Simulation summary

HSE06 predicts that hafnium oxide sulfate (space group Pnma, no. 62) has an optical dielectric constant of 2.64, an index of refraction of 1.62, a Δn of 0.063, a sub-bandgap reflectance of 0.057 and an αe of 9.36 Å³ per formula unit.
r2SCAN gives Ba3Si6O9N4 (space group P3, no. 143) a wavenumber of the highest-lying longitudinal polar phonon of 1105 cm^-1.
r2SCAN+U and HSE06 predicts that Na2Li3CoO4 (space group Pnnm, no. 58) has a static dielectric constant of 9.5.
r2SCAN+U gives CrWO3 (space group P21/c, no. 14) (evaluated at temperature T = 300 K) a frequency below which phonons contribute 50% of κL in 100 nm grains of 80 cm^-1 and a frequency below which phonons contribute 90% of κL in 100 nm grains of 154 cm^-1.
HSE06 with spin–orbit coupling predicts that holes in O3-NaScO2 (space group R-3m) has a Seebeck coefficient at 900 K and a carrier concentration of 1e+18 cm⁻³ of 856 uV/K, a Seebeck coefficient at 900 K and a carrier concentration of 1e+19 cm⁻³ of 657 uV/K, a Seebeck coefficient at 900 K and a carrier concentration of 1e+20 cm⁻³ of 460 uV/K and a Seebeck coefficient at 900 K and a carrier concentration of 1e+21 cm⁻³ of 265 uV/K.
r2SCAN+rVV10 predicts that Rb2ZnGeSe4 (space group I-42m, no. 121) (evaluated at temperature T = 300 K) has a median heat-carrier speed in the least thermally conductive direction of 1.2 km s⁻¹ and a median phonon scattering time for heat-carrying modes in the direction of poorest heat conduction of 8.9 ps.
r2SCAN with spin–orbit coupling gives positive charge carriers (holes) in AgMg2InS4 (space group I-42m, no. 121) a Seebeck coefficient at 900 K and a carrier concentration of 1e+18 cm⁻³ of 834 uV/K, a Seebeck coefficient at 900 K and a carrier concentration of 1e+19 cm⁻³ of 636 uV/K, a Seebeck coefficient at 900 K and a carrier concentration of 1e+20 cm⁻³ of 438 uV/K and a Seebeck coefficient at 900 K and a carrier concentration of 1e+21 cm⁻³ of 241 uV/K.
r2SCAN predicts that B20 cobalt monosilicide (evaluated at temperature T = 300 K) has a wavenumber below which vibrational modes carry 50% of the heat current of 127 cm^-1 and a wavenumber below which vibrational modes carry 90% of the heat current of 243 cm^-1.
r2SCAN predicts that RuSi2 (space group Cmce, no. 64) has an optical dielectric constant of 17.9, a vibrational part of the static dielectric constant of 16.5, an index of refraction of 4.23, a Δn of 0.132, a sub-bandgap reflectance of 0.381 and an αe of 8.47 Å³ per formula unit.
r2SCAN gives indium(III) phosphate (space group I41/amd, no. 141) an rms atomic displacement of indium per Cartesian direction at 0 K of 0.033 Å, an rms atomic displacement of phosphorus per Cartesian direction at 0 K of 0.038 Å and an rms atomic displacement of oxygen per Cartesian direction at 0 K of 0.057 Å.
r2SCAN gives Bi2O2(SO4) (space group C2/c, no. 15) a wavenumber shift per unit pressure of the highest-lying mode of 6.4 cm-1/GPa, a Grüneisen parameter of the highest-frequency mode of 0.52 and a bulk modulus of elasticity of 91 GPa.
r2SCAN gives Ba3GaN3 (space group P63/m) a nearest-neighbour Ga–N distance of 1.91 Å and a nearest-neighbour Ba–N distance of 2.67 Å.
r2SCAN gives LiNbO3-type zinc metatitanate (evaluated at temperature T = 300 K) a 100 × F_cubic/F_harmonic at classical thermal displacements of 16, a percentage share of four-phonon interactions in the scattering of heat-conducting phonons of 11 and a percentage of κ_lat carried by phonon coherences of 11.
r2SCAN+U+rVV10 gives Sr4Mn3O8Cl2 (space group I4/mmm, no. 139) an upper limit of the phonon spectrum of 744 cm^-1, a highest zone-center longitudinal optical phonon frequency of 680 cm^-1, a phonon band center of 291 cm^-1, a first-moment Debye temperature of 558 K, a largest gap in the phonon spectrum of 0 cm^-1 and a ZPE of 54.1 meV atom⁻¹.
HSE06 with spin–orbit coupling gives n-type conduction in fergusonite yttrium niobate a Seebeck coefficient at 600 K and a carrier concentration of 1e+18 cm⁻³ of -755 uV/K, a Seebeck coefficient at 600 K and a carrier concentration of 1e+19 cm⁻³ of -557 uV/K, a Seebeck coefficient at 600 K and a carrier concentration of 1e+20 cm⁻³ of -360 uV/K and a Seebeck coefficient at 600 K and a carrier concentration of 1e+21 cm⁻³ of -174 uV/K.
HSE06 with spin–orbit coupling gives n-type conduction in CuGa2AsTe2 (space group I-4m2, no. 119) a peak relaxation-time-normalized power factor at room temperature with S at least 100 μV K⁻¹ in absolute value of 10 ×10¹⁰ W/(m K² s).